{"formula": "amorphous InGaZnO4 with a low mass density of 4.75 g cm⁻³", "case": "Zn atom (bonded to 4 O; 3.13 Å from the defect) at an O vacancy (charge 0; the missing O was bonded to 3 In; nearest metals In at 1.7 Å, In at 1.9 Å, In at 2.0 Å, Zn at 3.1 Å and Zn at 3.4 Å)", "xc": "r²SCAN", "remark": "such values missed their lab check; a learned potential made the glass", "⁶⁷Zn quadrupolar coupling constant C_Q [MHz]": 28.4, "EFG asymmetry parameter η": 0.07}